Simulation summary

Compound; Case; Functional; Remark; Additional specific resistance due to the solute [fΩ m²]; Areal resistance [fΩ m²]; Mean probability of electron backscattering at the interface [%]; Landauer conductance divided by cross-sectional area [×10¹⁵ S/m²]
W at a (11-21)[1-100] STGB in hcp Ru; substitutional solute on the Ru site, 1.19 atoms nm⁻²; r²SCAN + Landauer transport; "this method missed its lab check on pure metals' clean boundaries; may not be converged"; 0.039; 0.435; 40.5; 0.9316
Ti at the Σ3 (111)[1-10] symmetric tilt grain boundary in bcc Mo; substitutional solute on the Mo site, 1.45 atoms nm⁻²; PBEsol + Landauer transport; "the same calculation in r2SCAN missed its lab check on pure metals' clean boundaries; the solute hardly binds there; the solute's site lies off the boundary plane; may not be converged"; -0.013; 0.760; 48.8; 0.6417